compound & space group & case & functional & result \\
\hline
Ce2Rh3Al & R-3m, no. 166 & - & DFT-PBEsol & lowest optical phonon at the zone centre (negative if imaginary) 74.46 cm⁻¹ \\
Y6Cu6InGe2 & C2/m & at 15 GPa & DFT-HSE06 & theoretical band gap 0.0 eV \\